1. HfRu<sub>2</sub>As<sub>2</sub> (I4/mmm), constrained to the HfRu<sub>2</sub>P<sub>2</sub> lattice: DFT (PBEsol) lowest zone-center optical phonon frequency (negative if imaginary) 94.89 1/cm
2. ZrNi<sub>3</sub>B (Pm-3m): GAM lowest zone-center optical phonon frequency (negative if imaginary) -84.82 1/cm
3. LaYO2Te (I4mm): DFT (r2SCAN) conduction-band effective mass 4.31 m_e
4. Cu<sub>3</sub>Ag<sub>3</sub>Al<sub>2</sub> (P-62m), constrained to the Au<sub>3</sub>Ag<sub>3</sub>Al<sub>2</sub> lattice: DFT (PBEsol) bulk resistivity at room temperature 14.5 uOhm cm
5. platinum digermanide (Fm-3m), constrained to the PtSn<sub>2</sub> lattice: BEEF-vdW electronic density of states near the Fermi level (within about 0.2 eV) 0.598 states/eV per atom
6. ordered In<sub>0.25</sub>Al<sub>0.75</sub>As<sub>0.25</sub>Sb<sub>0.75</sub> (Cm): r2SCAN+D3(BJ) (remark: without LO-TO splitting) highest Γ-point phonon frequency 353 1/cm
7. Pb<sub>3</sub>HgSeTe<sub>3</sub> (Amm2): DFT (r2SCAN) (remark: without LO-TO splitting) highest Γ-point phonon frequency 141 1/cm
8. Pb<sub>2</sub>TaO<sub>4</sub> (I4/mmm), under 2 GPa: hybrid DFT (HSE06) lowest zone-center optical phonon frequency (negative if imaginary) -56.92 1/cm
9. AlB<sub>2</sub>N<sub>3</sub> (P3m1), +2% equibiaxial strain in (11-20): hybrid DFT (HSE06) calculated E<sub>g</sub> 4.30 eV
10. Ta<sub>2</sub>PtPd (Amm2), constrained to the Zr<sub>2</sub>PtPd lattice: DFT (r2SCAN) mean nearest-neighbour distance 2.774 Å, average Ta-site bond length (7 nearest neighbors) 2.855 Å
11. BaMgPd<sub>2</sub> (R-3m): SOGGA lowest zone-center optical phonon frequency (negative if imaginary) 61.47 1/cm
12. TiCu2Al (Fm-3m), +1.5% uniaxial strain along [110]: DFT (LDA) electronic density of states near the Fermi level (within about 0.2 eV) 0.409 states/eV per atom, mean Fermi velocity ⟨v<sub>F</sub>⟩ 5.083 10⁵ m/s, strain-induced change in total energy 1.572 meV/atom, uniaxial stress (+ tensile, − compressive) 2.680 GPa
13. Ir6Cd3Al2Ga (Cmmm): WC electronic density of states near the Fermi level (within about 0.4 eV) 0.463 states/eV per atom
14. MgGa<sub>2</sub>Se<sub>3</sub>Te (P1), ε_[010] = +1.5%, uniaxial: DFT (PBEsol) strain-induced change in total energy 0.574 meV/atom, uniaxial stress (+ tensile, − compressive) 0.466 GPa
15. vanadium diselenide (P6<sub>3</sub>mc), constrained to the VS<sub>2</sub> lattice: PBEsol+DMFT calculated E<sub>g</sub> 0.00 eV
16. ordered Rh<sub>2</sub>Al<sub>0.5</sub>Ga<sub>0.5</sub>Si<sub>2</sub> (C2/m): BLYP calculated E<sub>g</sub> 0.00 eV